According to PBEsol, SnSrO3 [Imma, #74] has a CBM effective mass of 0.35 mₑ.
According to PBEsol, CsNbO3 [Amm2] has a CBM effective mass of 1.77 mₑ.
At the rSCAN level, wurtzite CdS [P63mc] (-1.2% biaxial strain in the (11-20) plane) shows a CBM effective mass of 0.15 mₑ. In experiments on unstrained CdS (wurtzite, P63mc), the electron mass is 0.21 m_e (300 K).
At the PBEsol level, Ga5InN6 [P31m, #157] shows a CBM effective mass of 0.14 mₑ.
According to PBEsol, MgPbSSe [R3m, #160] has a CBM effective mass of 0.27 mₑ.
At the PBEsol level, LaLuAl2O6 [P4/mmm] (at 10 GPa) shows a CBM effective mass of 0.47 mₑ.
At the PBE level, Sn2ZrBa3O9 [P4/mmm, #123] (+2.4% biaxial strain in the (001) plane) shows a CBM effective mass of 0.22 mₑ.
According to PBEsol, ordered Ga0.625Al0.375P0.5As0.5 [R3m, #160] (-1% biaxial strain in the (10-10) plane) (remark: doubtful) has a CBM effective mass of 0.12 mₑ.
According to optB88-vdW, W2Li2O7 [P-1, #2] (+2% biaxial strain in the (001) plane, other dimensions held) (remark: doubtful) has a CBM effective mass of 3.96 mₑ.
According to PBEsol, ordered Sn0.25Si0.75C [Amm2, #38] (+1.6% uniaxial strain along [100]) has a CBM effective mass of 0.29 mₑ.
According to PBEsol, rhombohedral FeBiO3 (remark: doubtful) has a CBM effective mass of 4.52 mₑ.
At the LDA level, Mo2V2O11 [R-3m, #166] shows a CBM effective mass of 0.59 mₑ.
According to r2SCAN, TaK3O8 [I-42m, #121] (-1.5% biaxial strain in the (001) plane) has a CBM effective mass of 1.51 mₑ.
At the LDA level, ordered GaSe0.75S0.25 [P-6m2, #187] shows a CBM effective mass of 0.13 mₑ.
According to SCAN, CdAlInO4 [R3m, #160] (on the lattice of InAlZnO4) has a CBM effective mass of 0.30 mₑ.
At the PBEsol+D3 level, CSiO4 [I41md, #109] (+1.2% uniaxial strain along [110]) shows a CBM effective mass of 0.51 mₑ.
At the PBE+D3(BJ) level, ordered InTe0.25Se0.5S0.25 [P3m1, #156] (remark: doubtful: the gap is so narrow that the bands may be inverted) shows a CBM effective mass of 0.06 mₑ.
At the PBEsol level, FeInO3 [R-3, #148] (remark: doubtful) shows a CBM effective mass of 2.47 mₑ.
At the LDA level, InSc3O6 [R3] shows a CBM effective mass of 0.60 mₑ.
According to PBE, AgBa2Sb [Fm-3m, #225] (remark: doubtful: the gap is so narrow that the bands may be inverted) has a CBM effective mass of 0.15 mₑ.
According to WC, cubic SrZrO3 [Pm-3m] has a CBM effective mass of 0.48 mₑ.
According to vdW-DF2, VAsO5 [P-1, #2] (+3% biaxial strain in the (001) plane, other dimensions held) has a CBM effective mass of 3.10 mₑ.
According to PBE, C [Fd-3m] (-3% biaxial strain in the (001) plane) has a CBM effective mass of 0.40 mₑ. Measurements on unstrained C (diamond, Fd-3m) find an electron mass of 0.386 m_e (single crystal, conductivity, time-resolved cyclotron resonance).
According to PBEsol, Ti3PbBa2O9 [P4/mmm, #123] has a CBM effective mass of 0.61 mₑ.
At the PBE level, Cu4SiCO6 [C2, #5] shows a CBM effective mass of 0.96 mₑ.
According to r2SCAN+D4, a sheet of HAlO2 (-1.2% uniaxial strain in its plane, at right angles to a shortest lattice vector) (remark: doubtful: the differences between the cells may be largely numerical noise or rounding) has a CBM effective mass of 0.68 mₑ.
At the PBEsol level, AlScBi2O6 [P4/mmm, #123] shows a CBM effective mass of 0.15 mₑ.
At the mBJ level, NaCrSe2 [C2/m] (at 1 GPa) (remark: not the ground state; doubtful) shows a CBM effective mass of 0.90 mₑ.
According to PBE, CdTiCl6 [R-3m] (remark: doubtful) has a CBM effective mass of 2.90 mₑ.
At the rev-vdW-DF2 level, ordered CsPbCl0.5Br2.5 [Fmm2, #42] (-1.6% biaxial strain in the (010) plane) shows a CBM effective mass of 0.23 mₑ.
At the PBE level, GaBiO3 [I4/mcm, #140] shows a CBM effective mass of 0.26 mₑ.
At the r2SCAN level, SiO2 [C2, #5] shows a CBM effective mass of 0.54 mₑ. When SiO2 (amorphous) is measured, the electron mass is 0.5 m_e (film, tunnelling effective mass, thermally grown thin oxide, Fowler-Nordheim tunnelling).